DFT results

YCu3InTc3O12 in No. 148 / r2SCAN+U / density 6.71 g/cm³ / energy above competing phases 46 meV/atom
Hf2W3Mo2Zn in P4/mmm / r2SCAN / magnetic moment 0.00 μB/atom
AlMo2(BO3)3 in No. 150 / r2SCAN+U / volume 9.4 Å³/atom
CuNi2PtO5 in No. 65 / r2SCAN+U (remark: the magnetic order is undecided) / largest atomic moment 1.66 μB / magnetisation 0.01 T / size of the spin polarisation at Fermi level 38 % / lead of parallel spins over the best other order -54 meV per magnetic atom
Lu3FeCo2C3 in No. 131 / r2SCAN / magnetic moment 0.00 μB/atom
La3PdAlS7 in No. 173 / r2SCAN / density 4.71 g/cm³ / energy above competing phases 33 meV/atom / cohesive energy 5.25 eV/atom
Co3Rh5 in No. 12 / PBEsol / volume 12.7 Å³/atom
NbPt3Si in No. 63 / r2SCAN / calculated band gap 0.00 eV
HoFe2Ge2 in I4/mmm / r2SCAN / shear modulus 58 GPa / Young's modulus 148 GPa
Sr5CoP4 in No. 62 / r2SCAN / density 3.87 g/cm³ / energy above competing phases 12 meV/atom / cohesive energy 3.87 eV/atom
FeO in No. 15 / r2SCAN+U / spin polarisation of a current along its best direction 0.00 % / largest altermagnetic splitting 0.00 eV / mean altermagnetic splitting 0.000 eV / lead of the best altermagnetic order over the best other -2.0 meV per magnetic atom
KFeO2 in No. 146 / HSE06 / calculated band gap 3.61 eV